Simulation summary

Q: What does r2SCAN with semicore states give for an O atom (bonded to 1 Ga and 2 Zn at 1.82 to 1.97 Å) in amorphous InGaZnO4 (pristine, quenched model 2) (remark: such values missed their lab check; a learned potential made the glass)?
A: The quadrupole coupling C_Q of ¹⁷O is 4.02 MHz.

Task: estimate the LAK on r2SCAN geometries result for an O atom (bonded to 3 In; 3.41 Å from the defect) at interstitial H (charge -1; as H on metal; nearest metals In at 2.1 Å, In at 2.2 Å, In at 2.2 Å, In at 2.9 Å and Zn at 2.9 Å) in amorphous multicomponent oxide with In, Ga and Zn cations in a mole ratio of 5:1:6 (remark: such values missed their lab check; a learned potential made the glass; usually not the lowest form at this charge).
Answer: quadrupole coupling C_Q of ¹⁷O 3.09 MHz

Q: What does r²SCAN give for an extra O atom in amorphous WN (mean over cells, most stable site half filled in equilibrium with ideal triplet O2 gas) (remark: not checked against measurements; the glass itself settled at a site, which makes this unsure; a learned potential made the glass)?
A: The log10 of the gas pressure in bar (25 °C) is -78.8, the log10 of the gas pressure in bar (100 °C) is -61.0 and the log10 of the gas pressure in bar (400 °C) is -29.5.

Q: What does r²SCAN give for a Zn atom (bonded to 4 O; 2.41 Å from the defect) at an O vacancy holding two H (charge +2; as one H on metal and a hydroxyl; the missing O was bonded to 1 In, 1 Ga and 1 Zn; nearest metals Ga at 2.1 Å, Zn at 2.5 Å, In at 2.7 Å, Zn at 3.3 Å and Ga at 3.5 Å) in amorphous multicomponent oxide with In, Ga and Zn cations in a mole ratio of 1:3:6 (remark: not checked against measurements; a learned potential made the glass; without the cell's charged background, about 0.2 eV higher per unit of positive charge; with the core hole its sign may differ)?
A: The initial-state Zn 1s binding-energy shift (relative to its element's mean in the defect-free film) is -0.41 eV and the initial-state Zn 1s binding-energy shift (relative to the same atom without the defect) is 0.32 eV.

Q: What does RPBE give for a 4-atom Pt cluster on Co(0001) (lowest heaped or upright form)?
A: The shortest Pt-Pt distance within the cluster is 2.61 Å, the shortest distance to a surface Co atom is 2.44 Å, the net Bader charge on the cluster is -1.17 e, the net Hirshfeld spin moment on the cluster is 1.7 μB and the adhesion energy against the free cluster frozen in this shape (positive if bound) is 8.35 eV.

Q: What does CCSD(T)//ωB97X-D3(BJ) give for the gas-phase dissociative ionization e⁻ + CH3I → CH3⁺ + I + 2 e⁻?
A: The thermochemical threshold energy at 0 K is 12.12 eV.

Q: What does r2SCAN-D4//PBE0-D3(BJ) give for the gas-phase reaction PH2(OH) → PH2 + OH (remark: not checked against measurements)?
A: The bond dissociation enthalpy at 298 K is 353.0 kJ/mol.

Q: What does r2SCAN+rVV10//rev-vdW-DF2 give for O-assisted conversion of the EtCp ligand on Ru(10-11) (EtCp* + O* → cyclo[C(CHCH3)CHCHCHCH]* + OH*) (remark: the same calculation in rev-vdW-DF2 missed its lab check)?
A: The activation barrier from the separately adsorbed reactants is 1.29 eV.

Task: estimate the rev-vdW-DF2 on r2SCAN+rVV10 geometries result for one H2O molecule in amorphous SiO2 (at one cell's lowest site, centred 2.69 Å from the nearest atom of the undisturbed glass, closest contact H to O 2.06 Å) (remark: not checked against measurements; a learned potential made the glass).
Answer: solution energy (from the free gas, negative if bound) -0.36 eV

Task: estimate the LDA result for the polar Pca2₁ phase of ZrO2 with 3.12 cat.% Be and compensating vacancies on 1.56% of O sites ((111)-oriented film, ε = 0% (biaxial), one Zr31BeO63 special quasirandom structure, monodomain, x1 along the long cell axis, x3 along P referenced to fluorite) (remark: not checked against measurements; functionals disagree widely).
Answer: piezoelectric constant d33,f of a clamped film (along its normal) 0.18 pm/V

Task: estimate the RPBE//rev-vdW-DF2 result for the CH3C(C)CH2 + O → CH3C(C)CH + OH reaction with all species adsorbed on Mo(110).
Answer: activation barrier from the separately adsorbed reactants 1.30 eV

Q: What does HSE give for an interstitial H2 molecule in 2:3:1 amorphous In-Ga-Zn oxide (ratio In:Ga:Zn) (averaged over sites adjacent to voids, E_F at the CBM, relative to H2 gas) (remark: a learned potential made the glass; not checked against measurements)?
A: The formation energy (charge 0, where H2 stays whole) is 0.27 eV.